Calculated properties

## (100) tetragonal IrPt surface in P4/nmm, #129, t_film = 6.8 Å
vdW-DF results
remark: doubtful: it includes the strain energy of another functional's geometry
E_surf: 2.3 J/m^2

## (010) orthorhombic Ta3O7F surface in Cmmm, #65, t_film = 10.7 Å
HISS results
remark: doubtful: it includes the strain energy of another functional's geometry
E_surf: 1.3 J/m^2

## (100) tetragonal TaRuCu2 surface in I4/mmm, #139, t_film = 5.4 Å
PET-MAD-S 1.6 (machine-learned potential) results
E_surf: 2.8 J/m^2

## (10-11) hexagonal BaGa3 surface in P63/mmc, #194, t_film = 14.5 Å
PBEsol results
E_surf: 0.7 J/m^2